Simulation summary

According to r2SCAN+rVV10, Ba12RhPt5 [C2/m] has an electrons per atom (filled shells, Ba 5p) of 6.0, a band centre from the Fermi level (filled shells, Ba 5p) of -14.01 eV, an electrons per atom (filled shells, Rh 4d) of 9.1, a band centre from the Fermi level (filled shells, Rh 4d) of -1.64 eV, an electrons per atom (filled shells, Pt 5d) of 9.5 and a band centre from the Fermi level (filled shells, Pt 5d) of -2.90 eV.
At the r2SCAN+rVV10 level, C13H16N4O4S [No. 2] shows a mean Bader basin volume (C) of 9.2 Å³, a mean Bader basin volume (H) of 5.2 Å³, a mean Bader basin volume (O) of 17.2 Å³, a mean Bader basin volume (N) of 11.8 Å³ and a mean Bader basin volume (S) of 33.3 Å³.
According to DFT (r2SCAN), CoMg8Sn2 [No. 12] has a magnetic moment of 0.00 μB/atom.
At the r2SCAN+U level, BaFeO4Rb2 [No. 82] shows a distance to the next valence band of its spin of 0.01 eV.
According to DFT (r2SCAN), Fe2LuSi2 [No. 139] has a reflectance (450 nm) of 39 %, a reflectance (550 nm) of 47 %, a reflectance (633 nm) of 48 % and a reflectance (650 nm) of 49 %.
At the r2SCAN shifted to the HSE06 gap level, AlGeP [No. 156] shows a refractive index at long wavelengths of 3.07, an electronic permittivity of 9.40, a refractive index at 589 nm of 3.38, a birefringence at long wavelengths of 0.027, a birefringence at 589 nm of 0.001 and an onset of direct absorption at 1 per μm of 1.80 eV.
According to r2SCAN+U, Cl2CoK2N2O4 [No. 2] has a nearest neighbours (N–O) of 1.24 Å, a nearest neighbours (Co–O) of 2.12 Å, a nearest neighbours (Co–Cl) of 2.41 Å and a nearest neighbours (K–O) of 2.71 Å.
At the DFT (r2SCAN) level, Ag3AsS4 [No. 218] shows a gap slope with pressure of 17.0 meV/GPa, a calculated gap slope with log volume of -0.97 eV, a calculated least direct gap slope with log volume of -0.94 eV and a hydrostatic bulk modulus of 56.8 GPa.
At the r2SCAN+rVV10 level, C16H18NO3P [No. 2] shows a volume of 9.0 Å³/atom.
According to DFT (r2SCAN), Zr2PtAuAl2 [P-6m2] has a bulk modulus of 145 GPa.
At the r2SCAN + SOC level, B2O16PtS4 [No. 2] shows a valence spin splitting of 0.00 meV, a valence spin splitting coefficient α of 0.00 eV Å, a conduction spin splitting of 0.00 meV and a conduction spin splitting coefficient α of 0.00 eV Å.
At the r2SCAN+U shifted to the HSE06 gap level, Cr8O21 [No. 2] shows a refractive index at 589 nm (at 34° from b) of 2.35, a refractive index at 589 nm (at 24° from c) of 2.41 and a refractive index at 589 nm (at 15° from a) of 2.44.